Simulation summary

monoclinic zirconium(IV) oxide, Sn atom occupying a Zr lattice site, charge 0, atom: O with 3 Zr at 2.12 to 2.23 Å and 1 Sn at 2.42 Å, 2.4 Å from the defect | PBEsol ΔSCF on r2SCAN geometries (remark: such values missed their lab check) | core-level O 1s binding-energy shift (relative to the same site in the perfect crystal): -0.29 eV | core-level O 1s binding-energy shift (relative to the mean over O's sites in the perfect crystal): -0.06 eV
bixbyite diindium trioxide, N atom occupying an O lattice site, charge +3, spin 1, about C1 symmetry, nucleus: In with 5 O at 2.06 to 2.37 Å and 1 N at 2.32 Å, 2.32 Å from the atom with the most spin | r2SCAN on HSE06 geometries | quadrupole coupling eQVzz/h of ¹¹⁵In: 463 MHz | net spin on the atom (in its Voronoi cell): 0.013 electrons
layered hexagonal Al0.67Sc0.33N doped with 8.33 cat% Gd, held flat, zero external stress, random alloy modelled by one Al28Sc16Gd4N48 SQS | LDA (remark: not checked against measurements) | energy relative to the wurtzite phase: 65.5 meV per formula unit
TiN(100) (clean surface), reaction Mo(C6H6)2 → C12H11Mo* + H* (by C-H scission, on the surface's metal atoms) at a full inhibitor layer of aniline (bound by aniline → C6H6N* + ½ H2; 4.5 per nm²), cell footprint 1.78 nm², gas pressure set to 10 Pa | transition-state theory on optB88-vdW//r2SCAN+rVV10 (remark: not checked against measurements; a spectator ligand has slipped on or left its metal; with estimated vibrations) | Arrhenius activation energy of the reaction from the adsorbed state (250 °C): 4.13 eV | log10 of the rate constant of the reaction from the adsorbed state in s⁻¹ (250 °C): -27.0
N vacancy in an m-ZrO2(010) stack contacted on both sides by TiN(001) electrodes, outermost electrode layer at interface 1, site coordinated by 5 Ti, 9.2×10¹³ cm⁻² | r²SCAN (remark: one site in one model; the oxide holds a little charge at the Fermi level; only its sign was checked against measurements) | shift of the electron barrier (positive if the effective work function rises): -0.07 eV
Ag atom inserted into amorphous Ta40W35Si25, largest-void insertion with ionic relaxation, mean of the per-site values | PBEsol on r2SCAN geometries (remark: the same calculation in r2SCAN missed its lab check; a learned potential made the glass; other atoms move most in some hops; the glass settled further at some sites; single hops understate the barrier to diffusion) | barrier of the easiest single hop: 1.41 eV | solution energy at the easiest hop's saddle (against bulk Ag): 3.09 eV
AlH3 + PH3 dissociation channel of the isolated AlH3(PH3) molecule | r2SCAN-D4//ωB97X-D3(BJ) (remark: not checked against measurements) | bond dissociation energy at 0 K: 0.65 eV
the gas-phase dissociative electron attachment e⁻ + OsO2Cl2 → OsOCl2 + O⁻ | r2SCAN-D4//ωB97X-D3(BJ) (remark: not checked against measurements) | thermochemical threshold energy at 0 K: 3.66 eV